Computed values

When Tl3CrCl5 in I4/mcm is calculated with r2SCAN+U+rVV10, the net magnetization is 0.00 μB per atom.
We ran DFT-r2SCAN on KLaTiO4 in P2_1/m and found that its theoretical density is 3.35 g/cc, its decomposition energy (negative if stable) is 132 meV/atom and its atomization energy per atom is 6.11 eV per atom.
When rubidium triborate (RbB3O5) in P2_12_12_1 is calculated with r2SCAN+rVV10, the G is 21 GPa and the Young's modulus (Y) is 50 GPa.
When Na5InO4 in P2_12_12 is calculated with DFT-r2SCAN, the enthalpy of formation is -1.54 eV per atom.